DFT results

* Ag2WSe4 (space group I-42m): r2SCAN+rVV10 electron effective mass m* 1.60 mₑ
* RbScCr2O8 (space group Pnma): r²SCAN electron effective mass m* 4.40 mₑ
* PdCeI₆ (space group P-31m): r2SCAN+rVV10 electron effective mass m* 49.00 mₑ
* Sn₂RhCoTi₂Li₂ (space group P-4m2): r²SCAN electron effective mass m* 3.40 mₑ
* C16H28O2S2Si4 (space group P-1): r2SCAN+rVV10 electron effective mass m* 17.00 mₑ
* zinc metavanadate (ZnV₂O₆) (space group C2/c): r²SCAN electron effective mass m* 3.20 mₑ
* C₁₀H₂₄Mn₂O₁₄ (space group P-1): r2SCAN+rVV10 electron effective mass m* 6.40 mₑ
* PdCu₂LiCl₆ (space group P1): r²SCAN electron effective mass m* 3.80 mₑ
* CaSe2O5 (space group Pbca): r²SCAN electron effective mass m* 1.80 mₑ
* SnK₂I₂Cl₂ (space group C2/m): r2SCAN+rVV10 electron effective mass m* 0.59 mₑ
* Ce2MnO2Te2 (space group C2/m): r²SCAN electron effective mass m* 1.30 mₑ
* NdCeBr₅ (space group P2₁/m): r2SCAN+rVV10 electron effective mass m* 13.00 mₑ
* TlAgSeO4 (space group I-4): r²SCAN electron effective mass m* 2.30 mₑ
* Bi6NpO12 (space group R-3): r²SCAN electron effective mass m* 5.70 mₑ
* samarium chromate(V) (SmCrO₄) (space group I4₁22): r2SCAN+U electron effective mass m* 4.10 mₑ
* SrPa2PuO8 (space group I-4m2): r²SCAN electron effective mass m* 5.80 mₑ